Calculated properties

Within PBEsol ΔSCF on r²SCAN geometries, a Ga(In)-Zr(In) pair in bixbyite indium(III) oxide (charge +1, on the In site with 6 O at 2.18 Å and the In site with 6 O at 2.13 to 2.23 Å, atom: Zr with 6 O at 2.07 to 2.20 Å, part of the defect) (remark: such values missed their lab check, which had only other elements) is found to have a Zr 3d BE shift referenced to the zirconium-on-indium defect with charge +1 of -0.02 eV.